r2SCAN + defect scattering theory gives a substitutional hafnium atom (HfAu) in Au [Fm-3m, cubic] a specific residual resistivity (dilute limit) of 9.85 μΩ cm per at.%.
r2SCAN+rVV10 gives Y-doped wurtzite ZnO with Y on 8.33% of cation sites and charge-compensating vacancies on 4.17% of cation sites (zero stress, one Zn<sub>42</sub>Y<sub>4</sub>O<sub>48</sub> special quasirandom structure (SQS)) an effective coordination number around Zn of 4.0, an average bond length of Zn of 1.969 Å, an effective coordination number around Y of 4.6, an average bond length of Y of 2.211 Å, an effective coordination number around O of 3.8 and an average bond length of O of 1.981 Å.
r2SCAN + Landauer transport predicts that Mg_Co substitution at the Σ11 (113)[1-10] STGB in CaF2-type CoSi<sub>2</sub> (1.07 at/nm² of solute) (remark: this method missed its lab check on pure metals' clean boundaries; may not be converged) has a solute-induced increase in specific grain boundary resistance of -0.050 fΩ m², an areal resistance of 1.94 fΩ m², an average probability of electron reflection of 60.8 % and a Landauer–Büttiker conductance per unit area of 0.3140 ×10¹⁵ S/m².
LAK with a full core hole on r2SCAN geometries predicts that an O atom (neighbours Ga at 1.80 Å (which has 4 O), Ga at 1.82 Å (4 O), Ga at 2.34 Å (4 O); 3.01 Å from the defect) at an O vacancy (charge 0; the missing O was bonded to 3 Ga; nearest metals Ga at 1.1 Å, Ga at 1.7 Å, Ga at 2.6 Å, Ga at 3.1 Å and Ga at 3.5 Å) in amorphous Ga<sub>2</sub>O<sub>3</sub> (remark: such values missed their lab check; a learned potential made the glass) has a change in oxygen K-edge X-ray absorption onset energy from that of the same atom without the defect of -0.80 eV and a centre-of-gravity shift of the O K-edge absorption spectrum with respect to the same atom in the defect-free cell of -0.33 eV.
PBEsol predicts that the band of the Si-N stretch of NH2 bonded to Si (mixed with the motion of the slab's own bonds; antisymmetric Si-N stretch of NH bonded to two Si; 3 modes per cell) on amorphous Si<sub>2</sub>N<sub>2</sub>O with 1.7 NH<sub>2</sub>/nm², 3.4 OH/nm² and 3.4 NH/nm² (lateral cell size 1.2 nm²) (remark: such values missed their lab check in r2SCAN+rVV10; one small patch, and a learned potential made the glass) has an intensity-weighted ⟨ν̃_harm⟩ of 862 cm-1.
rev-vdW-DF2 predicts that CH<sub>2</sub>OH* → CHOH* + H* on N/Ti-terminated TiN(100) (remark: not checked against measurements) has a reaction energy with each species adsorbed separately of 1.13 eV.
RPBE predicts that Sn at the coincidence interface of Cu(111) with C-terminated 3C-SiC(-1-1-1) (one solute atom per 0.72 nm², matched at 13:9 surface cells, rotated by 13.9°, SiC strained by -1.4% and -1.4%) (remark: not checked against measurements; an idealized interface, with no sites tried inside the SiC) has a segregation energy at the preferred site with respect to the substitutional position in bulk Cu (negative = exothermic) of -0.32 eV.
rev-vdW-DF2//r2SCAN+rVV10 predicts that the reaction HF(g) → F(surface) + 1/2 H2(g) on initially unpassivated tungsten (110) surface with fluorine adsorbed to an areal density of 4.7 atoms/nm² (lateral cell area of 0.85 nm²) (remark: r2SCAN+rVV10 missed its lab check) has a ΔE<sub>r</sub> averaged over coverage from 0 to this value of -1.20 eV.
r2SCAN+rVV10 gives wurtzite AlN with La on 33.3% of the cation sites (stress-free, one quasi-random Al32La16N48 cell, single domain) a frozen-ion piezoelectric constant e33 of -0.74 C/m2, a relaxed-ion minus clamped-ion piezoelectric constant e33 of 1.89 C/m2 and a frozen-ion elastic constant C33 of 337 GPa.
LAK on r2SCAN geometries predicts that an In atom (neighbours O at 2.08, 2.13, 2.13, 2.15 and 2.33 Å; nearest metal Zn at 2.99 Å; 5.32 Å from the defect) at an O vacancy (charge +1; the missing O was bonded to 2 In, 1 Ga and 1 Zn; nearest metals In at 1.9 Å, Zn at 2.2 Å, Ga at 2.3 Å, In at 2.8 Å and Zn at 3.7 Å) in amorphous In-Ga-Zn oxide (In:Ga:Zn = 2:1:3) (remark: a learned potential made the glass; this form is never the stable one in HSE06) has a s-orbital spin population in the atom's PAW sphere of 0.001 electrons, a p-projected spin density integrated over the atomic PAW sphere of 0.001 electrons and an on-site d spin population (PAW sphere) of 0.000 electrons.
B3LYP-D4/C-PCM gives the aqueous cleavage of the Si-N bond of Si(OH)3-NHSiH3 (a cluster model of silicon nitride) by H3PO4 (3 further explicit waters, etchant at 1 mol/L, associative path) (remark: this method missed its lab check; ωB97M-V's Si-N barriers are far below those from measured etch rates) a free energy difference at 25 °C between the two points that fix the ωB97M-V barrier (upper minus lower) of 34.0 kJ/mol.
r2SCAN+rVV10//rev-vdW-DF2 gives the reaction Al(CH3)Br2* → Al(CH3)Br* + Br* on Al-terminated Al3Ti(110) (remark: the same calculation in rev-vdW-DF2 missed its lab check) an activation energy from the adsorbed reactant of 0.15 eV and a transition-state level on the energy profile, with the gas-phase reactant as zero of -1.81 eV.
r²SCAN predicts that Ag migration by the vacancy mechanism in Ti2N [P42/mnm] (on Ti's site, paired with a vacancy of Ti) has a magnetic moment of Ag at the transition state of 0.0 μB, a relaxation volume at the saddle point of 1.8 Å^3, a d<sub>min</sub>(Ag-N) at the TS of 2.20 Å and a d<sub>min</sub>(Ag-Ti) at the TS of 2.69 Å.
HSE06 ΔSCF predicts that a Si atom (bonded to 1 H at 1.48 Å, 2 O at 1.61 to 1.64 Å and 1 Si at 2.36 Å; bonded to the added H; 0.6 Å into the Si from the interface) at a regular Si-Si bond with added 2 H (charge 0; 1.3 Å into the Si from the interface) in a stack of Si(001)–SiO<sub>2</sub> interface model 2 (remark: atoms' shifts narrowly missed their lab check; one small model of the interface; atoms move off their sites; the named bond stays whole, and another breaks; the frozen core made Si's shifts 12% too large in test molecules) has a Si 2p CLS vs. the average BE inside defect-free Si of 1.80 eV.
CCSD(T)//ωB97X-D3(BJ) predicts that the gas-phase ion-pair formation e⁻ + TiF(OH) → TiF⁺ + OH⁻ + e⁻ (remark: not checked against measurements) has a thermochemical threshold E<sub>th</sub>(0 K) of 10.59 eV.
rev-vdW-DF2//r2SCAN+rVV10 gives InMe3 adsorbed on hydroxylated hexagonal La2O3(0001), with 10.0 OH per nm² (undissociated, 0.83 molecules/nm²) (remark: not checked against measurements; one of several forms of this termination; the surface is metastable, as it has a lower form; a bond of the surface opens) an adsorption energy E<sub>ads</sub> (negative = exothermic) of -1.31 eV.
HSE06 on r2SCAN+rVV10 geometries gives the 180° (100) domain wall of tetragonal BaTiO<sub>3</sub> (with a and b clamped to SrTiO3) (remark: not checked against measurements; may not be converged with the cell's length) a DW migration barrier (whole wall, one step) of 108.0 mJ/m².
transition-state theory on optB88-vdW//r2SCAN+rVV10 predicts that MoO2Cl2 adsorbed on a full inhibitor layer of pyrrole (bound by pyrrole + OH* → C4H4N* + H2O; 2.7 per nm²), less one molecule per cell, on a-Al<sub>2</sub>O<sub>3</sub> (7.2 OH/nm²) (lateral cell area 1.11 nm², under 10 Pa of gas) (remark: not checked against measurements; one patch of a glass that a learned potential made; the slab has a lower form; with estimated vibrations) has a log10 of the equilibrium fractional coverage by the intact molecule at 400 °C, ignoring reactions of -5.0.
r²SCAN predicts that Cl substituting for Al at the Σ5 (310)[001] symmetric tilt grain boundary in NiAl with the CsCl structure (site of lowest segregation energy, one solute atom per 0.78 nm²) has a smallest Cl-Ni spacing around the Cl solute of 2.20 Å, a smallest Cl-Al spacing around the Cl solute of 2.31 Å and a Cl solute Voronoi volume of 14.9 Å^3.
r2SCAN+rVV10 gives one H2O molecule in porous low-k organosilicate glass (SiCOH) with two methyl groups per three Si atoms (simulated as Si<sub>27</sub>C<sub>18</sub>O<sub>45</sub>H<sub>54</sub>) (diffusion bottleneck in a single cell, its center 2.9 Å from the closest atom of the guest-free glass, closest contact d(H–O) = 2.08 Å) (remark: this method missed its lab check on average over such films; the glass is a bond-switching model; a lower path may be missing) a bottleneck energy of the easiest permeation path through the glass, relative to the permeant in vacuum of -0.26 eV, a diffusion activation energy E<sub>D</sub> (maximum along the most favourable pathway through the glass, measured from the most stable site) of 0.22 eV and a change in the permeation barrier due to zero-point motion of 0.05 eV.
transition-state theory on optB88-vdW//r2SCAN+rVV10 predicts that the reaction O-H* + Ru(C6H6)(chd) → O-Ru(C6H6)(chd·H)* (Ru(C6H6)(chd) = (benzene)(1,3-cyclohexadiene)ruthenium) at a full inhibitor layer of acetic acid (bound by AcOH + OH* → C2H3O2* + H2O; 0.7 per nm²) on SiOCH, modeled as methylated amorphous SiO<sub>2</sub> with 2.8 Si-CH<sub>3</sub> and 1.4 OH per nm² (lateral cell area 1.45 nm², under 10 Pa of gas) (remark: not checked against measurements; a spectator ligand has slipped on or left its metal; from a constrained structure, not a true saddle; one patch of a glass that a learned potential made; the slab may have a lower form; with estimated vibrations) has an E<sub>a</sub>(from adsorbed state, 250 °C) in the Arrhenius rate law of 1.91 eV, a log10[k(250 °C)/s⁻¹] for the adsorbed precursor state reacting of -6.9, a log10(k_−1/s⁻¹) for the reverse step at 250 °C of 6.1 and a log10 of forward reaction events per site per second at 250 °C, disregarding the reverse reaction of -14.1.
ωB97X-D3(BJ) gives the gas-phase protolysis NbBr5 + HI → NbBr4I + HBr a Nb–Br interatomic distance for the bond that reacts in the first reactant of 2.45 Å, a Mayer bond order of the reacting Nb-Br bond in the first reactant of 1.16, a Hirshfeld charge of Nb in the first reactant of 0.61 e, a H–I bond length (reacting bond, second reactant) of 1.61 Å and a BO_Mayer(H–I) of the reacting bond in reactant 2 of 0.99.
a collision-limit estimate on PBE0-D3(BJ) with Lindemann falloff gives the gas-phase reaction Pt(CH3)2(cod) → Pt(CH3)(cod) + CH3 (cod: 1,5-cyclooctadiene) (remark: not checked against measurements) a common logarithm of an upper bound to k in s⁻¹ at 300 °C, N<sub>2</sub> bath gas at 100 Pa of -7.3.
rev-vdW-DF2 predicts that the elementary step SiH<sub>4</sub>* + Br* → SiH<sub>3</sub>* + HBr* on Mo(111) (remark: not checked against measurements) has a reaction energy with each species adsorbed separately of 0.68 eV.